DFT results

r2SCAN meta-GGA run on In6BiSb2Te2Se in C2/m (remark: doubtful: the cell and its end members may not have kept one structure) finished: enthalpy of mixing ΔH_mix from the C2/m end members In6Sb3Te2Se and In6Bi3Te2Se = -0.524 meV atom⁻¹